* Pt2Al (Pmma), +3% biaxial strain in the (001) plane: PBEsol V/N 15.0 Å^3/atom
* BaYNaTe3 (#63): PBEsol V/N 32.6 Å^3/atom
* Sn6Ge5Si5 (P3m1), -1% biaxial strain in the (0001) plane: PET-OMat-S+D3(BJ) (machine-learned potential) V/N 26.0 Å^3/atom
* WCu6Al5 (#65): r²SCAN V/N 13.2 Å^3/atom
* SrMgAg5 (I-4m2), +0.5% biaxial strain in the (001) plane: PET-MAD-S 1.6 (machine-learned potential) V/N 20.9 Å^3/atom
* Lu2SeO5 (#39): optPBE-vdW (remark: doubtful: the cell isn't fully relaxed) V/N 14.3 Å^3/atom
* FeCoF6 (R-3): r2SCAN+rVV10 V/N 11.8 Å^3/atom
* Fe2Ni (P-3m1): PBEsol V/N 11.1 Å^3/atom